Calculated properties

Hf-site Ir in amorphous Hf41Si11N48, site average | RPBE on r2SCAN geometries (remark: not checked against measurements; a learned potential made the glass; some hops don't start from their lowest state; only 1 site gave a value; sites were chosen for an easy hop of the host's atom) | Eb(solute–V_Hf), neighbouring pair, positive for attraction: -0.34 eV | Q − Q_self for the vacancy hop, with Hf as the self-diffusing atom (barrier difference less binding): -0.31 eV